Calculated properties

Calculations on a near-interface Ga dangling bond (three As neighbours) with an extra H, Al2O3 on In0.5Ga0.5As(110) (depth 1.1 Å in In0.5Ga0.5As from interface 1, upper In0.5Ga0.5As(110)/Al2O3 interface) with DFT-r2SCAN (remark: one site in one model; a lower structure may be missing; not checked against measurements) yield a binding energy with respect to atomic H (positive = exothermic binding), q = 0 → 0 of 2.98 eV, a H binding energy Eb (free-atom reference, EF at the In0.5Ga0.5As VBM, positive = bound) of 2.26 eV, a H binding energy Eb (free-atom reference, positive if bound, EF at In0.5Ga0.5As midgap) of 2.35 eV and an Eb vs. free H atom (EF = Ec of In0.5Ga0.5As, > 0 if bound) of 2.45 eV. Calculations on N on O's site with added H near the interface of amorphous Al2O3 on β-Ga2O3(-201) (interface 1, 5.9 Å deep in β-Ga2O3) with HISS (remark: one site in one model; its depth differs with its charge; not checked against measurements) yield a binding energy with respect to atomic H (positive = exothermic binding), q = +1 → +1 of 4.48 eV, a binding energy with respect to atomic H (positive = exothermic binding), q = 0 → 0 of 4.28 eV, a binding energy (positive if bound) relative to a free H atom (Fermi level at the VBM of β-Ga2O3) of 4.48 eV, a binding energy (positive if bound) relative to a free H atom (Fermi level at mid-gap of β-Ga2O3) of 3.98 eV and a binding energy (positive if bound) relative to a free H atom (Fermi level at the CBM of β-Ga2O3) of 1.31 eV. With DFT-r2SCAN, we obtain for S on N's site with added H near the interface of SiO2 on the polar faces of GaN (d = 3.9 Å into GaN, interface 1: Ga-polar GaN(0001)/SiO2) (remark: one site in one model; not checked against measurements) a binding energy with respect to atomic H (positive = exothermic binding), q = +1 → +1 of -0.27 eV, a H binding energy Eb (free-atom reference, EF at the GaN VBM, positive = bound) of 2.38 eV, a H binding energy Eb (free-atom reference, positive if bound, EF at GaN midgap) of 1.20 eV and an Eb vs. free H atom (EF = Ec of GaN, > 0 if bound) of 0.68 eV. Calculations on C on Si's site with added H near the interface of nitrided SiO2 on the polar faces of 4H-SiC (5.8 Å into the 4H-SiC from interface 1, the Si face, (0001), of 4H-SiC against nitrided SiO2) with DFT-r2SCAN (remark: one site in one model; not checked against measurements) yield a binding energy with respect to atomic H (positive = exothermic binding), q = +1 → +1 of 3.55 eV, a binding energy with respect to atomic H (positive = exothermic binding), q = 0 → 0 of 2.19 eV, a binding energy with respect to atomic H (positive = exothermic binding), q = -1 → -1 of 2.81 eV, an E_bind relative to an isolated H atom (Fermi energy at the 4H-SiC VBM, positive for exothermic binding) of 3.27 eV, a BE w.r.t. free H atom (positive = bound, midgap EF in 4H-SiC) of 2.19 eV and a H removal energy referenced to the free atom at EF = Ev + Eg of 4H-SiC (positive if bound) of 2.46 eV. With HISS, we obtain for N_Si + H near the HfO2/Si(001) interface (2.1 Å beneath the top (001) surface of Si in contact with HfO2, interface 1) (remark: one site in one model; includes a wider rearrangement of the stack; not checked against measurements) a binding energy with respect to atomic H (positive = exothermic binding), q = 0 → 0 of 3.22 eV, an E_bind (isolated H atom reference, EF = EV + Eg/2 of Si, > 0 if bound) of 3.22 eV and a BE relative to gas-phase atomic H (EC − EF = 0 in Si, positive = favorable binding) of 2.84 eV. Calculations on a near-interface Si vacancy with added H in an amorphous SiO2/amorphous InGaZnO4 stack (1.8 Å from interface 1 on the amorphous SiO2 side) with DFT-HSE06 (remark: one site in one model; includes a wider rearrangement of the stack; an unsure charge correction; the passivant doesn't stay bonded at the defect; the defect moves or rebonds away from this site; not checked against measurements) yield a binding energy with respect to atomic H (positive = exothermic binding), q = -2 → -2 of 3.39 eV and an E_bind of H (isolated-atom reference, positive = stable against loss of the atom), EF at the amorphous InGaZnO4 CBM of 4.45 eV. Calculations on an N vacancy with added H near the interface of Al2O3 on GaN(0001) (4.1 Å into the GaN from interface 1, the Ga face, (0001), of GaN against Al2O3) with DFT-r2SCAN (remark: one site in one model; the passivant doesn't stay bonded at the defect; not checked against measurements) yield a binding energy with respect to atomic H (positive = exothermic binding), q = +2 → +2 of 3.36 eV, a H binding energy Eb (free-atom reference, EF at the GaN VBM, positive = bound) of 3.28 eV and a H binding energy Eb (free-atom reference, positive if bound, EF at GaN midgap) of 2.10 eV. With DFT-HSE06, we obtain for N on O's site with added H near the interface of amorphous Al2O3 on amorphous InGa3Zn2O8 (0.2 Å into the amorphous InGa3Zn2O8 from interface 1) (remark: one site in one model; the passivant doesn't stay bonded at the defect; its depth differs with its charge; not checked against measurements) a binding energy with respect to atomic H (positive = exothermic binding), q = +1 → +1 of 3.45 eV.